Simulation summary

C3HAg2N3O3 (#15) | r²SCAN+rVV10 | bulk over shear modulus 2.66 | longitudinal sound speed 4.34 km/s | transverse sound speed 2.17 km/s | mean sound speed 2.43 km/s | Debye temperature 327 K | minimum lattice thermal conductivity 0.98 W/(m K)
ordered W0.25Mo0.75Te0.5SeS0.5 (#156) | r²SCAN+rVV10 | bulk over shear modulus 1.47 | longitudinal sound speed 3.65 km/s | transverse sound speed 2.18 km/s | mean sound speed 2.41 km/s | Debye temperature 260 K | minimum lattice thermal conductivity 0.58 W/(m K)
CaB3O5(OH) (#33) | r²SCAN | bulk over shear modulus 1.94 | longitudinal sound speed 8.05 km/s | transverse sound speed 4.45 km/s | mean sound speed 4.96 km/s | Debye temperature 701 K | minimum lattice thermal conductivity 2.1 W/(m K)
bandylite (Cu[B(OH)4]Cl) | r²SCAN | bulk over shear modulus 1.97 | longitudinal sound speed 5.27 km/s | transverse sound speed 2.90 km/s | mean sound speed 3.23 km/s | Debye temperature 451 K | minimum lattice thermal conductivity 1.4 W/(m K)
lithium ruthenate (#12) | r²SCAN | bulk over shear modulus 1.59 | longitudinal sound speed 6.78 km/s | transverse sound speed 3.96 km/s | mean sound speed 4.40 km/s | Debye temperature 636 K | minimum lattice thermal conductivity 1.9 W/(m K)
Zr5Bi3S (#193) | r²SCAN (remark: metallic, and in good metals electrons carry most of the heat) | bulk over shear modulus 2.23 | longitudinal sound speed 4.35 km/s | transverse sound speed 2.31 km/s | mean sound speed 2.58 km/s | Debye temperature 273 K | minimum lattice thermal conductivity 0.63 W/(m K)
Mn3SnN antiperovskite | r²SCAN (remark: metallic, and in good metals electrons carry most of the heat) | bulk over shear modulus 1.51 | longitudinal sound speed 4.84 km/s | transverse sound speed 2.87 km/s | mean sound speed 3.18 km/s | Debye temperature 396 K | minimum lattice thermal conductivity 1.0 W/(m K)
PdAu4Bi10 (#166) | r²SCAN+rVV10 (remark: metallic, and in good metals electrons carry most of the heat) | bulk over shear modulus 8.37 | longitudinal sound speed 2.76 km/s | transverse sound speed 0.89 km/s | mean sound speed 1.01 km/s | Debye temperature 99 K | minimum lattice thermal conductivity 0.27 W/(m K)
Sc5Ga (#65) | r²SCAN (remark: metallic, and in good metals electrons carry most of the heat) | bulk over shear modulus 1.53 | longitudinal sound speed 5.70 km/s | transverse sound speed 3.37 km/s | mean sound speed 3.73 km/s | Debye temperature 394 K | minimum lattice thermal conductivity 0.87 W/(m K)
Ni2MnPtO8 (#10) | r²SCAN+U (remark: metallic, and in good metals electrons carry most of the heat) | bulk over shear modulus 1.64 | longitudinal sound speed 6.05 km/s | transverse sound speed 3.51 km/s | mean sound speed 3.90 km/s | Debye temperature 546 K | minimum lattice thermal conductivity 1.6 W/(m K)
CrTa2O5N (#4) | r²SCAN+U | bulk over shear modulus 2.01 | longitudinal sound speed 6.73 km/s | transverse sound speed 3.68 km/s | mean sound speed 4.11 km/s | Debye temperature 546 K | minimum lattice thermal conductivity 1.6 W/(m K)
Cd2Ru(CN)6 (P-31m) | r²SCAN | bulk over shear modulus 3.04 | longitudinal sound speed 5.18 km/s | transverse sound speed 2.48 km/s | mean sound speed 2.79 km/s | Debye temperature 333 K | minimum lattice thermal conductivity 0.91 W/(m K)
Sc2PtGa8 (#123) | r²SCAN (remark: metallic, and in good metals electrons carry most of the heat) | bulk over shear modulus 2.50 | longitudinal sound speed 4.38 km/s | transverse sound speed 2.24 km/s | mean sound speed 2.51 km/s | Debye temperature 289 K | minimum lattice thermal conductivity 0.74 W/(m K)
FeAl2 (Fd-3m) | r²SCAN (remark: metallic, and in good metals electrons carry most of the heat) | bulk over shear modulus 1.73 | longitudinal sound speed 6.76 km/s | transverse sound speed 3.86 km/s | mean sound speed 4.29 km/s | Debye temperature 535 K | minimum lattice thermal conductivity 1.4 W/(m K)
KZn(BH4)3 (R3) | r²SCAN | bulk over shear modulus 3.86 | longitudinal sound speed 2.86 km/s | transverse sound speed 1.26 km/s | mean sound speed 1.42 km/s | Debye temperature 187 K | minimum lattice thermal conductivity 0.59 W/(m K)
potassium persulfate (#2) | r²SCAN | bulk over shear modulus 1.93 | longitudinal sound speed 3.83 km/s | transverse sound speed 2.12 km/s | mean sound speed 2.36 km/s | Debye temperature 284 K | minimum lattice thermal conductivity 0.73 W/(m K)